Computed values

* monoclinic ZrTiN(001) surface [C2/m, no. 12], film 14.8 angstroms in thickness: r²SCAN+SOC density of states within about 0.2 eV of the Fermi level 0.818 states/eV per atom